First-principles data

* Pr11Bi2V6O28(AsO4)5 [C2]: DFT-r2SCAN heat of formation -2.76 eV atom⁻¹